| Crystal | Space group | Case | Method | Conductivity effective mass at an electron concentration of 10²⁰ cm⁻³ and 600 K [m_0] | n-type Fermi surface complexity factor N_v*K* at 10²⁰ cm⁻³ and 600 K | Best-axis power factor S²σ at optimal electron doping at 600 K for a relaxation time of 10 fs [μW/(cm K²)] | Inertial (conductivity) effective mass at 600 K with 10²⁰ holes/cm³ [m_0] | N_v*K* for holes (p = 10²⁰ cm⁻³, T = 600 K) | Peak thermoelectric power factor (PF) for holes along the most favourable axis at 600 K with a constant relaxation time of 10 fs [μW/(cm K²)] |
|---|---|---|---|---|---|---|---|---|---|
| K2CuRhCl6 (potassium copper rhodium chloride) | #148 | temperature: 600, doping: 20 | r²SCAN | 0.70 | 3.1 | 32.2 | 1.22 | 5.4 | 55.6 |